First-principles data

r2SCAN+U run on CuGa5O8 (F-43m), (311) surface finished: specific surface energy = 1.10 J m⁻²